tungsten (space group Im-3m), freestanding 1.12-nm-thick (110)-oriented thin film, 5 atomic planes, ordered array of 7 H adatoms per nm² on the upper surface, at 300 K, current flow in the [001] direction by RPBE on rescaled r2SCAN geometries (remark: not checked against measurements) => width-normalized ballistic conductance at ΔEF = -0.2 eV 12.9 G₀/nm, width-normalized ballistic conductance at ΔEF = -0.1 eV 14.2 G₀/nm, width-normalized ballistic conductance at ΔEF = +0.1 eV 16.0 G₀/nm, width-normalized ballistic conductance at ΔEF = +0.2 eV 16.6 G₀/nm
tantalum mononitride (space group Fm-3m), freestanding 1.87-nm-thick (110)-oriented thin film, number of atomic layers: 12, T: 300 K, transport axis: [1-10] by RPBE on rescaled r2SCAN geometries (remark: not checked against measurements) => width-normalized ballistic conductance at ΔEF = -0.2 eV 12.9 G₀/nm, width-normalized ballistic conductance at ΔEF = -0.1 eV 13.4 G₀/nm, width-normalized ballistic conductance at ΔEF = +0.1 eV 13.2 G₀/nm, width-normalized ballistic conductance at ΔEF = +0.2 eV 14.3 G₀/nm
Os2Al3 (space group I4/mmm), freestanding 0.71-nm-thick (001)-oriented thin film, slab of 5 atomic planes cleaved to leave Al 1.26 Å above the underlying Os plane on each face, conduction along [010] at 300 K by PBEsol + non-self-consistent spin-orbit coupling on rescaled r2SCAN geometries (remark: not checked against measurements) => Sharvin conductance per unit width 4.76 G₀/nm, ballistic conductance per unit cross-sectional area 0.521 ×10¹⁵ S/m², ballistic conductance per unit area normalised by its bulk value 0.922, conductivity ratio σ/σ_bulk assuming equal, constant relaxation times 1.19
trimolybdenum silicide (space group Pm-3n), freestanding 0.74-nm-thick (111)-oriented thin film, 11 atomic layers thick, Si-terminated top and bottom, current in the [1-21] direction at 300 K by PBEsol + non-self-consistent spin-orbit coupling on rescaled r2SCAN geometries (remark: not checked against measurements) => width-normalized ballistic conductance at ΔEF = -0.2 eV 3.34 G₀/nm, width-normalized ballistic conductance at ΔEF = -0.1 eV 2.86 G₀/nm, width-normalized ballistic conductance at ΔEF = +0.1 eV 2.03 G₀/nm, width-normalized ballistic conductance at ΔEF = +0.2 eV 2.04 G₀/nm
tantalum arsenide (space group I4_1md), freestanding 0.59-nm-thick (001)-oriented thin film, 4 atomic layers thick, inequivalent surfaces, Ta-terminated top covered by an ordered nitrogen overlayer at 8.4 atoms nm⁻², T = 300 K, current ∥ the less conductive in-plane ⟨100⟩ axis by PBEsol on rescaled r2SCAN geometries (remark: not checked against measurements) => Sharvin conductance per unit width 4.83 G₀/nm, ballistic conductance per unit cross-sectional area 0.643 ×10¹⁵ S/m², ballistic conductance per unit area normalised by its bulk value 15.9, conductivity ratio σ/σ_bulk assuming equal, constant relaxation times 8.40, ballistic conductance normalised by that of the bare film for the same transport direction 1.01
osmium (space group P6_3/mmc), freestanding 0.65-nm-thick (0001)-oriented thin film, 3 atomic planes, ordered array of 7.7 H adatoms per nm² on the upper surface, at 300 K, current flow in the [1-100] direction by PBEsol + non-self-consistent spin-orbit coupling on rescaled r2SCAN geometries (remark: not checked against measurements) => Sharvin conductance per unit width 10.8 G₀/nm, ballistic conductance per unit cross-sectional area 1.30 ×10¹⁵ S/m², ballistic conductance per unit area normalised by its bulk value 1.19, conductivity ratio σ/σ_bulk assuming equal, constant relaxation times 0.926, ballistic conductance normalised by that of the bare film for the same transport direction 0.892
gold (space group Fm-3m), freestanding 0.71-nm-thick (111)-oriented thin film, 3 atomic planes, ordered array of 6.8 F adatoms per nm² on the upper surface, at 300 K, current flow in the [1-21] direction by PBEsol on rescaled r2SCAN geometries (remark: not checked against measurements) => width-normalized ballistic conductance at ΔEF = -0.2 eV 6.59 G₀/nm, width-normalized ballistic conductance at ΔEF = -0.1 eV 6.72 G₀/nm, width-normalized ballistic conductance at ΔEF = +0.1 eV 6.80 G₀/nm, width-normalized ballistic conductance at ΔEF = +0.2 eV 6.84 G₀/nm
ditungsten nitride (space group I4_1/amd), freestanding 0.75-nm-thick (101)-oriented thin film, [1-1-1] transport at 300 K, slab of 12 atomic layers with two tungsten-terminated surfaces, each cleaved 0.94 Å above the subsurface N/W layer by RPBE on rescaled r2SCAN geometries (remark: not checked against measurements; functionals differ widely on its moments) => width-normalized ballistic conductance at ΔEF = -0.2 eV 4.07 G₀/nm, width-normalized ballistic conductance at ΔEF = -0.1 eV 4.24 G₀/nm, width-normalized ballistic conductance at ΔEF = +0.1 eV 4.46 G₀/nm, width-normalized ballistic conductance at ΔEF = +0.2 eV 3.34 G₀/nm
molybdenum disilicide (space group I4/mmm), freestanding 1.19-nm-thick (101)-oriented thin film, 12-atomic-layer slab, both surfaces Si-terminated, unrelaxed spacing of 0.99 Å to the subsurface Mo layer, ordered O adlayer (7.4 atoms/nm²) on the top surface, T = 300 K, transport along [1-1-1] by PBEsol on rescaled r2SCAN geometries (remark: not checked against measurements) => width-normalized ballistic conductance at ΔEF = -0.2 eV 7.13 G₀/nm, width-normalized ballistic conductance at ΔEF = -0.1 eV 6.37 G₀/nm, width-normalized ballistic conductance at ΔEF = +0.1 eV 4.30 G₀/nm, width-normalized ballistic conductance at ΔEF = +0.2 eV 3.78 G₀/nm
Ta2N (space group P-3m1), free-standing 2.94 nm thick (0001) film, 18 atomic layers, both faces Ta-terminated and cut 1.26 Å above the next N layer, 300 K, current along [1-100] by RPBE on rescaled r2SCAN geometries (remark: not checked against measurements) => Sharvin conductance per unit width 20.5 G₀/nm, ballistic conductance per unit cross-sectional area 0.536 ×10¹⁵ S/m², ballistic conductance per unit area normalised by its bulk value 0.786, conductivity ratio σ/σ_bulk assuming equal, constant relaxation times 0.595
diplatinum silicide (space group I4/mmm), freestanding 3.08-nm-thick (001)-oriented thin film, 21 atomic layers thick, Si-terminated top and bottom, current in the [010] direction at 300 K by PBEsol + non-self-consistent spin-orbit coupling on rescaled r2SCAN geometries (remark: not checked against measurements) => Sharvin conductance per unit width 13.4 G₀/nm, ballistic conductance per unit cross-sectional area 0.337 ×10¹⁵ S/m², ballistic conductance per unit area normalised by its bulk value 0.702, conductivity ratio σ/σ_bulk assuming equal, constant relaxation times 0.477
osmium monosilicide (space group Pm-3m), freestanding 2.91-nm-thick (110)-oriented thin film, number of atomic layers: 14, T: 300 K, transport axis: [001] by RPBE on rescaled r2SCAN geometries (remark: not checked against measurements) => width-normalized ballistic conductance at ΔEF = -0.2 eV 23.1 G₀/nm, width-normalized ballistic conductance at ΔEF = -0.1 eV 21.1 G₀/nm, width-normalized ballistic conductance at ΔEF = +0.1 eV 20.3 G₀/nm, width-normalized ballistic conductance at ΔEF = +0.2 eV 20.1 G₀/nm